When NdTl3 (Pm-3m) is measured, the formation enthalpy is -39.82 kcal/mol (AuCu3 type, 298 K, DTA). cubic NdTl3 (Pm-3m) was studied in r²SCAN, where its formation energy from the elements equals -0.39 eV atom⁻¹.
triclinic B7Li3O12 (P-1) was studied in r²SCAN, where its electron effective mass equals 0.75 m_e.